Calculated properties

Compound & Symmetry & System & Functional & Result \\
\hline
Zr2CrAg & P4/mmm & +1% biaxial strain in the (001) plane & SevenNet-l3i5 (machine-learned potential) & strain energy Es 1.115 meV/atom; average in-plane stress (tensile positive) 0.965 GPa \\
Ni3RhPt2 & P3m1 & - & MACE-MPA-0 (machine-learned potential) & C44 38.77 GPa; νH 0.363; polycrystalline P-wave velocity 4.748 km s⁻¹; aggregate shear-wave velocity VS 2.200 km s⁻¹; Debye characteristic temperature from elastic data 310.9 K \\
ScInAlN3 & P3m1 & -1.2% uniaxial strain along [0001] & PBEsol & hole effective mass (harmonic mean over directions) 0.531 mₑ; strain energy Es 0.770 meV/atom; uniaxial tensile stress (negative in compression) -1.444 GPa \\
Sr3NiBi2O9 & P-3m1 & - & PBEsol & formation energy per atom -1.78 eV per atom \\